Computed values

At the r2SCAN+rVV10 level, GeBrF3 (1 1 3) [Cmc2_1] shows a surface energy of 0.12 J/m2.
At the r2SCAN meta-GGA level, Sc3GaO6 (21-34) [R-3] shows a surface energy of 1.44 J/m2.
At the r2SCAN meta-GGA level, Mn3Fe (0 1 3) [Pmmm] shows a surface energy of 1.92 J/m2.
According to r2SCAN+rVV10, Pt2ZnGa (3 3 1) [Fm-3m] has a surface energy of 1.32 J/m2.
At the r2SCAN meta-GGA level, theta-alumina (1 0 0) shows a surface energy of 0.81 J/m2. When Al2O3 (phase not stated) is measured, the mean surface energy is 0.905 J/m² (polycrystal).
According to r2SCAN meta-GGA, Ir5In2Sn5 (0 0 1) [I4mm] has a surface energy of 1.25 J/m2.
According to r2SCAN+rVV10, SnH6S2Cl6 (2 2 1) [P2_13] (remark: perhaps lowered by a distortion) has a surface energy of 0.17 J/m2.
At the r2SCAN meta-GGA level, Sr3Pt4Cd7 (0 1 3) [Immm] shows a surface energy of 0.76 J/m2.
According to r2SCAN meta-GGA, Ba2PaO4 (0 1 0) [Pbam] has a surface energy of 0.76 J/m2.
According to r2SCAN meta-GGA, Nd2RhAg (1 0 -1) [P2_1/m] has a surface energy of 0.91 J/m2.
At the r2SCAN meta-GGA level, Mn2Pd5Zn (1 0 0) [Cmmm] shows a surface energy of 1.61 J/m2.
According to r2SCAN+rVV10, defect chalcopyrite cadmium gallium telluride (1 0 3) has a surface energy of 0.51 J/m2.
At the r2SCAN meta-GGA level, the (011) surface of Ti3N2 [Immm] shows a surface energy of 2.39 J/m2.
At the r2SCAN+rVV10 level, CsSmCdSe3 (0 1 1) [Cmcm] shows a surface energy of 0.49 J/m2.
At the r2SCAN meta-GGA level, SrCa2Zn4 (1 0 7) [Immm] shows a surface energy of 0.65 J/m2.
At the r2SCAN meta-GGA level, Sc5Zr3N8 (01-12) [R-3m] shows a surface energy of 1.51 J/m2.
According to r2SCAN meta-GGA, IrHgIn3 (3 1 0) [Pm-3m] has a surface energy of 0.80 J/m2.
At the r2SCAN+rVV10 level, In2Nb3Se4S2 (0001) [P-6m2] shows a surface energy of 0.14 J/m2.
At the r2SCAN meta-GGA level, the (021) surface of MnPdSb6 [C2/m] shows a surface energy of 0.57 J/m2.
According to r2SCAN meta-GGA, Fe13Si2 (0 1 1) [P-1] has a surface energy of 2.40 J/m2.
According to DFT (PBEsol), HfAu (2 1 1) [Pm-3m] (remark: perhaps lowered by a distortion) has a surface energy of 1.62 J/m2.
At the r2SCAN+rVV10 level, the (1 0 1) surface plane of SiSe (silicon monoselenide) [Pnma] shows a surface energy of 0.16 J/m2.
At the r2SCAN+rVV10 level, Mg3MoN4 (0 1 0) [Pmn2_1] shows a surface energy of 1.37 J/m2.
At the r2SCAN meta-GGA level, DyNiZn (11-20) [P-62m] (non-spin-polarized) shows a surface energy of 1.40 J/m2.
According to r2SCAN+rVV10, SrBiMn2O6 (1 1 0) [I4mm] has a surface energy of 1.24 J/m2.
At the r2SCAN meta-GGA level, Th2Au3Al4Si2 (0 6 1) [Cmmm] shows a surface energy of 1.39 J/m2.
At the r2SCAN meta-GGA level, the (011) surface of SrGa2O4 [Pnma] shows a surface energy of 1.15 J/m2.
At the r2SCAN meta-GGA level, the (10-12) surface of Ti4GeC3 [P63/mmc] shows a surface energy of 2.37 J/m2.
According to r2SCAN meta-GGA, CaBi4O9 (3 1 0) [Cmc2_1] (remark: may be polar) has a surface energy of 0.81 J/m2.
According to r2SCAN meta-GGA, Ru2FeSn (1 1 0) [Fm-3m] has a surface energy of 2.02 J/m2.
According to r2SCAN meta-GGA, Ag2CuSbTe4 (1 0 2) [I-42m] has a surface energy of 0.22 J/m2.
At the r2SCAN+U level, SrZnV(PO4)2 (-1 1 1) [P-1] shows a surface energy of 0.63 J/m2.